Simulation summary

IrO2 in P42/mnm, I bound to the O vacancy by r2SCAN+rVV10 on rescaled r2SCAN geometries (remark: not checked against measurements; the small cell strains the interstitial, raising its energy) -> log₁₀(N_vac/N_host) for a trapped I fraction of 0.5 at T = 100 °C -64.1, log₁₀(N_vac/N_host) for a trapped I fraction of 0.5 at T = 400 °C -35.6, log₁₀(N_vac/N_host) for a trapped I fraction of 0.5 at T = 800 °C -22.4